Simulation summary

[transition-state theory on ωB97M-V//r²SCAN+rVV10] amorphous SiO2 with 1.4 free OH per nm², ligand transfer O* + COF2 → O-COF* + F*, which hands F to a top Si atom (originally bonded to 4 O), 1.45 nm² cell (remark: not checked against measurements; one patch of a glass that a learned potential made; the site is in a strained three-membered ring; the surface is metastable, as it has a lower form): log10 of the rate per vacant site in s⁻¹ for barrier crossing from the gas phase, 1 Torr and 150 °C = -11.7, log10 of the rate per vacant site in s⁻¹ for barrier crossing from the gas phase, 1 Torr and 250 °C = -9.2, log10 of the rate per vacant site in s⁻¹ for barrier crossing from the gas phase, 1 Torr and 350 °C = -7.6, log10(k/s⁻¹) from the adsorbed state at 150 °C = -4.8, log10(k/s⁻¹) from the adsorbed state at 250 °C = -1.7, log10(k/s⁻¹) from the adsorbed state at 350 °C = 0.4